r²SCAN predicts that Y2Cu2Te (P-6m2) has a volume per atom of 23.2 Å3/atom.
PET-OMat-S (machine-learned potential) predicts that Cu6InSn intermetallic (Fm-3m, no. 225) has an E_f of 0.04 eV/atom.
r2SCAN+D4 predicts that RbK4CuO2Se (P4/mmm, no. 123) (remark: without LO-TO splitting) has a highest Γ-point phonon frequency of 642 cm-1.
PBEsol gives LiVSe3 (Cm) a hole conductivity effective mass (directional harmonic mean) of 1.156 m₀, a G_Hill of 5.36 GPa, a polycrystalline Young's modulus (Hill) of 14.80 GPa, a νH of 0.380 and a polycrystalline longitudinal sound velocity of 2.603 km/s.
TM predicts that In2SbTe (P4/mmm) has a ρλ perpendicular to the c-axis of 15.46 10⁻¹⁶ Ω m² and a ρλ along the c-axis of 17.28 10⁻¹⁶ Ω m².
PBEsol gives Tl4SbBi3 (P-43m, no. 215) (on the lattice of In4SbBi3) (remark: without LO-TO splitting) a highest Γ-point phonon frequency of 145 cm-1.
WC gives In5GaAs2Bi4 (C2, no. 5) an electronic DOS in a window of about ±0.4 eV centered on the Fermi energy of 0.117 states/eV per atom.
r²SCAN gives Sb4Se4TeS (P2/m, no. 10) (-0.5% biaxial strain in the (001) plane) a calculated bandgap of 0.28 eV.
r2SCAN+D3(BJ)-ATM predicts that LaY3O6 (R3) has an E_f of -3.82 eV/atom.
PBEsol predicts that BiCuSeO (P4/nmm, no. 129) (+0.75% biaxial strain in the (001) plane) has a lowest optical phonon frequency at Γ (imaginary shown as negative) of 49.43 cm-1.
PBEsol predicts that the niobium tungsten titanium carbide Nb2WTiC4 (P3m1, no. 156) has an E_f of -0.21 eV/atom.
r2SCAN+SOC gives Pt2CuLi intermetallic (Pmmm, no. 47) an electronic DOS in a window of about ±0.2 eV centered on the Fermi energy of 0.657 states/eV per atom and a mean Fermi velocity ⟨vF⟩ of 4.268 10⁵ m/s.
PBEsol gives Mg4LaZn (P4/mmm) an E_f of -0.06 eV/atom.
HSE06 predicts that SrCaTi2N4 (P4mm) has a calculated bandgap of 1.90 eV.
PBEsol gives Cu2GaAlSe4 (I-4) (+3.6% shear strain between [110] and [001]) (remark: without LO-TO splitting) a highest Γ-point phonon frequency of 347 cm-1.
PBEsol+U gives Ba2IrPdO6 (Fm-3m) (on the lattice of Ba2IrNiO6) a net magnetization of 0.32 μB/atom.